a-InGaO (In:Ga = 2:1), O atom (bonded to 2 In and 1 Ga; to 3 In and 1 Ga without the defect; 2.71 Å from the defect) at an O vacancy holding one H (charge +1; as H on metal; the missing O was bonded to 2 In and 1 Ga; nearest metals In at 1.9 Å, Ga at 2.0 Å, In at 2.5 Å, In at 3.4 Å and In at 3.4 Å) by r2SCAN meta-GGA (remark: not checked against measurements; a learned potential made the glass; without the cell's charged background, about 0.2 eV higher per unit of positive charge; with the core hole its sign may differ) → initial-state O 1s core-level binding energy shift relative to the O average in the defect-free film -0.27 eV, initial-state O 1s core-level shift (CLS) from the same atom's binding energy in the pristine structure 0.48 eV